Computed values

VRhPd (Cmcm) was studied in r²SCAN, where its Vzz(Pd) equals 6.55 ×10²¹ V/m², its asymmetry parameter η of the Pd EFG tensor equals 0.39, its absolute value of eQV_zz/h at the palladium nucleus equals 105 MHz and its highest NQR transition frequency for Pd equals 30.5 MHz.
SrRh4As12 (Im-3, #204) was studied in r²SCAN, where its Vzz(Sr) equals 0.00 ×10²¹ V/m², its Vzz(Rh) equals -1.17 ×10²¹ V/m², its asymmetry parameter η of the Rh EFG tensor equals 0.00, its Vzz(As) equals -11.6 ×10²¹ V/m², its asymmetry parameter η of the As EFG tensor equals 0.42 and its absolute value of eQV_zz/h at the arsenic nucleus equals 87.3 MHz.